We ran r²SCAN+rVV10 on W adatom (single) on W(110), top layer W_3Ag in composition (remark: the added element's arrangement is assumed) and found that its distance to the closest W atom at the energetically most favorable site is 2.45 Å, its Δz from the clean surface's topmost atom, at the most stable binding site is 1.36 Å, its Bader charge in the ground-state adsorption site is -0.13 e and its absolute Hirshfeld spin moment of the adatom at its most stable site is 0.00 μB.
When one W adatom on pseudomorphic 2 ML W/Ta(110) is calculated with r²SCAN+rVV10 (remark: the added element's arrangement is assumed), the distance to the closest W atom at the energetically most favorable site is 2.46 Å, the Δz from the clean surface's topmost atom, at the most stable binding site is 1.73 Å, the Bader charge in the ground-state adsorption site is -0.27 e and the absolute Hirshfeld spin moment of the adatom at its most stable site is 0.00 μB.